First-principles data

Crystal	Space group	Case	Method	Remark	Result	expt.
Cd6HgS4Se3	R3m	In substituting for Cd (site 4 of 6), 1 in 18	HLE17	-	calculated widest gap near the Fermi level 1.131 eV; calculated gap between filled and empty levels 0.000 eV	-
Al3N6Sc2Y	P-3m1	-	hybrid DFT (HSE06)	-	calculated widest gap near the Fermi level 0.971 eV; calculated gap between filled and empty levels 0.971 eV	-
stannite-type Cu2GeHgS4	-	-	CAM-B3LYP	-	calculated widest gap near the Fermi level 3.847 eV; calculated gap between filled and empty levels 3.847 eV	Cu2GeHgS4 (high-temperature orthorhombic, Pmn21): band gap = 1.6 eV
GaInN4Sc2	Pmmm	P_N defect (next to 2 In and 4 Sc), site fraction 1/16	HISS	-	calculated widest gap near the Fermi level 1.259 eV; calculated gap between filled and empty levels 1.259 eV	-
Bi2Pb2Po2S3	P-3m1	Sb_Po defect, site fraction 1/8	hybrid DFT (HSE06)	-	calculated widest gap near the Fermi level 0.528 eV; calculated gap between filled and empty levels 0.000 eV	-
beta-GaS	P63/mmc	Ru substituting for Ga, 1 in 16	RS-DDH	doubtful	calculated widest gap near the Fermi level 0.273 eV; calculated gap between filled and empty levels 0.000 eV; net spin moment of the cell 0.500 μB; largest spin moment on one atom 0.382 μB	undoped GaS (P63/mmc): band gap = 2.5 eV
Cs3FH2	I4/mmm	O_F defect, site fraction 1/5	hybrid DFT (HSE06)	-	calculated widest gap near the Fermi level 2.078 eV; calculated gap between filled and empty levels 1.553 eV; net spin moment of the cell 1 μB; largest spin moment on one atom 0.735 μB	-
Cd4Te5Zn	Cm	V_Cd (q = 0) defect (site 4 of 4), 30 atoms per supercell	r²SCAN+D3(BJ)	-	calculated widest gap near the Fermi level 1.376 eV; calculated gap between filled and empty levels 0.000 eV	Cd0.8Zn0.2Te (alloy, F-43m): optical gap = 1.57 eV (300 K, transmission cut-on energy, optical transmission)
Ga5Al3Se4S4	P3m1	Te substituting for S (site 1 of 4), 1 in 12	r²SCAN0	-	calculated widest gap near the Fermi level 2.435 eV; calculated gap between filled and empty levels 2.435 eV	-
GaIn2N6Sc3	P-3m1	C_N defect (next to 3 Ga and 3 In), site fraction 1/18	hybrid DFT (HSE06)	-	calculated widest gap near the Fermi level 0.817 eV; calculated gap between filled and empty levels 0.000 eV; net spin moment of the cell 1 μB; largest spin moment on one atom 0.248 μB	-
lithium niobite (LiNbO2)	-	Se_O defect, 6.25% Se-doped	hybrid DFT (HSE06)	-	calculated widest gap near the Fermi level 2.101 eV; calculated gap between filled and empty levels 2.101 eV	-
Al5As5In2P2	R3m	-	hybrid DFT (HSE06)	-	calculated widest gap near the Fermi level 1.551 eV; calculated gap between filled and empty levels 1.551 eV	-
BaNiO2	Cmcm	Si_Ni defect, site fraction 1/8	HSE12s	-	calculated widest gap near the Fermi level 2.559 eV; calculated gap between filled and empty levels 2.559 eV; net spin moment of the cell 2 μB; largest spin moment on one atom 1.224 μB	-
Cd8S5SeTe2	Pmm2	V_Te (q = 0) defect, 32 atoms per supercell	DFT-PBEsol	-	calculated widest gap near the Fermi level 0.815 eV; calculated gap between filled and empty levels 0.815 eV	-
beta-trisilicon tetranitride	P6_3/m	Ag_Si defect, site fraction 1/18	PBE0	-	calculated widest gap near the Fermi level 4.042 eV; calculated gap between filled and empty levels 1.630 eV; net spin moment of the cell 3 μB; largest spin moment on one atom 0.693 μB	undoped Si3N4 (amorphous): band gap = 5.0 eV (stoichiometric)
zinc metagermanate	Pnma	Ag_Ge defect, site fraction 1/8	B3LYP	doubtful	calculated widest gap near the Fermi level 1.882 eV	-
RbGaBr6	P1	-	mBEEF	-	calculated widest gap near the Fermi level 2.733 eV; calculated gap between filled and empty levels 2.733 eV	-
In2S2Se	I4_1md	Po_S defect, site fraction 1/16	DSH	-	calculated widest gap near the Fermi level 3.176 eV; calculated gap between filled and empty levels 3.176 eV	-
Zn2SSe	Pm	Sb substituting for S (site 1 of 3), 1 in 6	hybrid DFT (HSE06)	doubtful	calculated widest gap near the Fermi level 1.107 eV; net spin moment of the cell 0.500 μB; largest spin moment on one atom 0.214 μB	-
AgBaSbSr	F-43m	V_Ba (q = 0) defect, 32 atoms per supercell	hybrid DFT (HSE06)	doubtful: the k-mesh, or the interpolation on it, may be too coarse	calculated widest gap near the Fermi level 0.382 eV	-
W4S7Te	Pm	Br substituting for S (site 6 of 7), 1 in 28	rVV10	-	calculated widest gap near the Fermi level 0.629 eV; calculated gap between filled and empty levels 0.000 eV	-
Cl9Cs5Nb2S4	Immm	I_Cl defect (site 2 of 3), site fraction 1/18	evGW0@r²SCAN	-	calculated widest gap near the Fermi level 3.882 eV; calculated gap between filled and empty levels 3.882 eV	-
FrK2NbO4	I-42m	V_Fr (q = 0) defect, 32 atoms per supercell	optPBE-vdW	-	calculated widest gap near the Fermi level 3.797 eV; calculated gap between filled and empty levels 0.000 eV	-
Al4As7In4P	R3m	V_In (q = 0) defect (site 1 of 4), 48 atoms per supercell	HISS	doubtful	calculated widest gap near the Fermi level 0.355 eV; net spin moment of the cell 0.500 μB; largest spin moment on one atom 0.452 μB	-